DFT results

| Compound | Symmetry | Case | Theory | Remark | Result |
|---|---|---|---|---|---|
| PbGe7 | P3m1 | neutral Ge vacancy (site 3 of 7), 32-atom cell | DFT (PBE) | doubtful | density of states within about 0.4 eV of the Fermi level 0.233 states/eV per atom |
| Si3GeSn2 | Imm2 | - | DFT (PBE) | - | density of states within about 0.4 eV of the Fermi level 0.132 states/eV per atom |
| Pt2Pd2GeSi | Cm | Sb_Si (next to 4 Pd and 4 Pt), 1 out of 6 | DFT (r2SCAN) | - | density of states within about 0.4 eV of the Fermi level 0.274 states/eV per atom |
| HfTiTeSe3 | - | sheet | DFT (PBE) | doubtful | density of states within about 0.4 eV of the Fermi level 0.286 states/eV per atom |
| A15 Nb3Pt | Pm-3n | Au_Pt, 1 out of 8 | DFT (PBEsol) | - | density of states within about 0.4 eV of the Fermi level 1.055 states/eV per atom |
| PbSi3 | R3m | - | SCAN | - | density of states within about 0.4 eV of the Fermi level 0.100 states/eV per atom |
| alpha-MoB | - | - | DFT (PBEsol) | - | density of states within about 0.4 eV of the Fermi level 0.351 states/eV per atom |
| C14 TaCr2 | - | - | DFT (r2SCAN) | - | density of states within about 0.4 eV of the Fermi level 0.843 states/eV per atom |
| VS2 | - | ultrathin sheet | DFT (PBEsol) | - | density of states within about 0.4 eV of the Fermi level 0.544 states/eV per atom; spin polarisation near the Fermi level -3.61 %; largest spin moment on one atom 0.657 μB |
| NbMoSe4 | P-6m2 | - | PBE+D3(BJ) | - | density of states within about 0.4 eV of the Fermi level 0.397 states/eV per atom |
| EuB6 | Pm-3m | - | DFT (r2SCAN) | - | density of states within about 0.4 eV of the Fermi level 0.713 states/eV per atom; spin polarisation near the Fermi level 93.97 %; largest spin moment on one atom 6.431 μB |
| AlCu | P6_3/mmc | - | PBE+D3(BJ) | - | density of states within about 0.4 eV of the Fermi level 0.237 states/eV per atom |
| ZrAl3 | C2/m | - | DFT (r2SCAN) | - | density of states within about 0.4 eV of the Fermi level 0.252 states/eV per atom |
| TiMo7 | Cmmm | - | DFT (r2SCAN) | - | density of states within about 0.4 eV of the Fermi level 0.521 states/eV per atom |
| ScTaInC | P-6m2 | - | LDA (VWN) | - | density of states within about 0.4 eV of the Fermi level 0.390 states/eV per atom |
| La2Mg7Cd | C222 | - | DFT (PBEsol) | - | density of states within about 0.4 eV of the Fermi level 0.712 states/eV per atom |
| TiMoN2 | P3m1 | P_N (site 4 of 4), x_P = 25% | DFT (LDA) | - | density of states within about 0.4 eV of the Fermi level 0.523 states/eV per atom; net spin moment of the cell 0.000 μB; largest spin moment on one atom 0.000 μB |
| α-Ta2C | - | B_C, 1 out of 9 | DFT (PBEsol) | - | density of states within about 0.4 eV of the Fermi level 0.312 states/eV per atom |
| AuAg3 | P6_3/mmc | - | DFT (PBE) | doubtful | density of states within about 0.4 eV of the Fermi level 0.233 states/eV per atom |
| MoVS4 | P-6m2 | Cr substituting for V, 1 in 4 | PBE+D3(BJ) | - | density of states within about 0.4 eV of the Fermi level 0.317 states/eV per atom; spin polarisation near the Fermi level -19.84 %; net spin moment of the cell 0.710 μB; largest spin moment on one atom 0.950 μB |
| rocksalt TiN | - | Se_N, 1 out of 16 | DFT (LDA) | - | density of states within about 0.4 eV of the Fermi level 0.414 states/eV per atom |
| V3Co | Pm-3n | neutral V-on-Co antisite, 32-atom cell | DFT (PBE) | - | density of states within about 0.4 eV of the Fermi level 0.975 states/eV per atom |
| La4CuPtO8 | Cmmm | - | DFT (PBE) | doubtful | density of states within about 0.4 eV of the Fermi level 0.329 states/eV per atom; largest spin moment on one atom 0.000 μB |
| CoNi3Si8 | Pm-3m | Al_Si, x_Al = 6.25% | DFT (PBE) | - | density of states within about 0.4 eV of the Fermi level 0.183 states/eV per atom |